Simulation summary

r2SCAN+rVV10 predicts that a free-standing (-101) slab of monoclinic (P21/c) HfO2 with 8 cation layers (double-sided HCl adsorption, 3 per side per 35 Å² cell) (remark: not checked against measurements) has a surface excess stress parallel to the cell edge of length 5.18 Å (positive values indicate tension) of 0.18 N/m and a surface stress component perpendicular to the 5.18 Å axis (positive in tension) of 0.25 N/m.